Simulation summary

Compound; Space group; Case; Functional; Surface energy [J/m²]
BaLa2NiO5; Immm; (010) surface, ending in 2 O over BaLa2NiO; r2SCAN+U; 0.70
Nb₃Sb(211) slab; Pm3̄n; outermost layer Nb, subsurface NbSb; DFT (r2SCAN); 2.06